First-principles data

compound; method; remark; thermochemical threshold energy at 0 K [eV]
the gas-phase ion-pair formation e⁻ + BH(NMe2)2 → B(NMe2)2⁺ + H⁻ + e⁻; B2GP-PLYP-D3(BJ)//ωB97X-D3(BJ); not checked against measurements; 8.77
dissociative electron capture by gaseous MoHF2 to give MoF2⁻ and atomic hydrogen; PBE0-D3(BJ)//ωB97X-D3(BJ); "not checked against measurements; a ground state's spin is unsure"; 1.21